Task: estimate the DFT (PBEsol) result for sodium incorporated on the strontium sublattice in SrCa2ZnN [Pmmm] (sublattice concentration 1/6).
Answer: energy of substitution 1.0 eV

Q: What does PET-OMat-S (machine-learned potential) give for silver incorporated on the nickel sublattice (next to 4 Co, 4 Fe and 4 Ni) in MnFeCo2Ni4 [P4mm] (sublattice concentration 1/16)?
A: The energy of substitution is 1.4 eV.